DFT results

Pca2_1 Hf0.5Zr0.5O2 (101) slab in vacuum (8 cation layers), c-axis polarization, plane-by-plane Hf/Zr alternation, top and bottom each with 3 NH in place of O per 37 Å² cell by r2SCAN+rVV10 (remark: not checked against measurements; it may have no barrier to the lower form; only metastable) => change from the bulk in the spacing between cation layers 7 and 8 (counted from the polarization's positive face) -10.4 %
Pca2_1 HfO2 (011) slab in vacuum (8 cation layers), bulk P along [001], 3 surface oxygen per face per 37 Å² cell replaced, each by 2 fluorine atoms by r2SCAN+rVV10 (remark: not checked against measurements) => change from the bulk in the spacing between cation layers 7 and 8 (counted from the polarization's positive face) -5.8 %
Pca2_1 ZrO2 (001) slab in vacuum (8 cation layers), polar axis along c, clean surfaces, labeled by the as-cut polarization by r2SCAN+rVV10 (remark: this method missed its lab check; the film left that phase as it relaxed, and what it became depends on the search) => change from the bulk in the spacing between cation layers 7 and 8 (counted from the polarization's positive face) 7.4 %